compound; symmetry; case; theory; remark; surface energy per unit area [J/m^2]
(10-10)-oriented LaAg3Zn2 surface; P6_3/mmc, No. 194; 11.8-Å-thick slab; PET-OMAD-S (machine-learned potential); -; 0.94
(100)-oriented Sc2HfGe2 surface; P4/mbm, No. 127; 10.7-Å-thick slab; r2SCAN; -; 1.94
(100)-oriented Ga5P4Sb surface; I-4, No. 82; 13.2-Å-thick slab; PBEsol; -; 1.03
(11-20)-oriented CsTbS2 surface; R-3m, No. 166; 6.1-Å-thick slab; SevenNet-l3i5 (machine-learned potential); -; 0.56
(010)-oriented CoRhAs2 surface; P2_1/m, No. 11; 3.5-Å-thick slab; PBEsol; -; 0.74
(100)-oriented BeZnSn2As4 surface; I-4, No. 82; 14.3-Å-thick slab; PBEsol; -; 0.82
(100)-oriented YScAg4 surface; Cmmm, No. 65; 10.2-Å-thick slab; HSE06; doubtful: it includes the strain energy of another functional's geometry; 1.08
(110)-oriented Pb4SnS5 surface; I4/m, No. 87; 13.1-Å-thick slab; PET-OMat-S (machine-learned potential); -; 0.24
(010)-oriented Cs2Al2P2S surface; C2/m, No. 12; 9.9-Å-thick slab; r2SCAN+rVV10+SOC; doubtful: it includes the strain energy of another functional's geometry; 0.57
(100)-oriented Zr2AuAl2 surface; P4/mbm, No. 127; 13.1-Å-thick slab; r2SCAN; -; 1.90
(100)-oriented Ga7Al3 surface; C2/m, No. 12; 22.2-Å-thick slab; HSE06; doubtful: it includes the strain energy of another functional's geometry; 0.74
SrZn2F6; C2/m; (010) surface, 8.0 Å film; HSE06; -; 0.41